| Crystal | Space group | System | Theory | Remark | Core energy relative to the lowest-energy core structure in r2SCAN [eV/Å] |
|---|---|---|---|---|---|
| gallium(III) arsenide (GaAs) | F$\bar{4}$3m | full screw dislocation, Burgers vector 1/2⟨110⟩, line along ⟨110⟩, core structure: glide set, reconstructed with a double period, dipole array with cores 20 Å apart | dielectric-dependent r²SCAN hybrid on r²SCAN geometries | the same calculation in r2SCAN missed its lab check; the lowest core is split in two, so its energy depends on the cell | 0.039 |